Calculated properties

formula  symmetry  case  method  remark  substitution energy [eV]
rhombohedral Bi  R-3m  Pb substituting for Bi, 1 in 32  rSCAN  doubtful  0.27
Sn<sub>3</sub>S<sub>3</sub>Se<sub>2</sub>Te  P1  I replacing Te (ITe), 1 of 4 replaced  rVV10  -  -1.06